First-principles data

When dissociative electron attachment to gas-phase CH2FCF3 producing CF3⁻ and CH2F (parent molecule: 1,1,1,2-tetrafluoroethane) is calculated with CCSD(T)//ωB97X-D3(BJ) (remark: not checked against measurements), the 0 K thermochemical threshold energy is 2.42 eV.
We ran harmonic transition-state theory on r2SCAN+rVV10//rev-vdW-DF2 on the reaction Si2H6* + Cl* → SiH3SiH2* + HCl* on Rh(111) precovered with 6.0 Cl per nm² (1.01 nm² cell) (remark: the same calculation in rev-vdW-DF2 missed its lab check on clean surfaces' barriers; a bond is so stretched that an adsorbate may be little more than its pieces; an adsorbed state may be short-lived; the path may rise further; only an estimate, as no saddle converged; the slab's lower magnetic state isn't used) and found that its log10 of the backward rate constant in site⁻¹ s⁻¹ at 300 °C and unit coverages is -14.3.